Simulation summary

## In3PAsSb (space group Pmm2), neutral antimony antisite on the arsenic site (site 1 of 2), 24-atom supercell, elemental reference states
rSCAN results
remark: doubtful: it includes the strain energy of another functional's geometry
formation enthalpy: 0.4 eV

## Hf2PtGa2 (space group C2/m), (100) surface, 9.0 Å film
hybrid DFT (HSE06) results
remark: doubtful: it includes the strain energy of another functional's geometry
E_surf: 2.0 J/m²

## BaCoSi (space group P4/nmm)
SevenNet-l3i5 (machine-learned potential) results
remark: doubtful: it relaxed to a cell whose proportions differ from the given one's by over 8%
average volume per atom: 26 Å^3/atom

## rock-salt NbC (space group Fm-3m), Cl substituting for C, 1 in 16
OFR2 results
D(E) averaged from about 0.4 eV below to about 0.4 eV above E_F: 0.332 states/eV per atom

## (110) Li2CaBr4 surface (space group C2/m), film 16.2 angstroms in thickness
hybrid DFT (HSE06) results
valence band maximum below the vacuum level: 7.8 eV

## Ta4WTe10 (space group Cm), neutral tellurium monovacancy (site 10 of 10), 45-atom supercell
rev-vdW-DF2 results
D(E) averaged from about 0.4 eV below to about 0.4 eV above E_F: 0.705 states/eV per atom

## Mn3Al3SiGe2 (space group Fmm2)
hybrid DFT (HSE06) results
computed E_g: 1.9 eV

## Ba2VS4 (space group I4/mmm)
DFT (PBEsol) results
aggregate shear-wave velocity V_S: 2.643 km s⁻¹
elastic-constant Debye temperature T_D: 306.8 K

## GaAl4InP3Sb3 (space group Pm)
hybrid DFT (HSE06) results
computed E_g: 1.0 eV

## ordered Au2Sn0.5Si0.25Ge0.25Sb (space group C2/m)
DFT (LDA) results
remark: doubtful: it includes the strain energy of another functional's geometry
energy relative to the composition-weighted average of Au4SnGeSb2 and Au4SnSiSb2 in their Imma forms: 0.172 meV per atom

## TiVO4 (space group Pmc2_1), neutral vanadium monovacancy, 24-atom supercell
DFT (LDA) results
total spin moment per cell: 1 μ_B
highest spin moment of any atom: 0.765 μ_B

## (11-20) IrCo4Ni3 surface (space group P3m1), film 5.1 angstroms in thickness
DFT (PBEsol) results
net magnetization: 1.1 μB per atom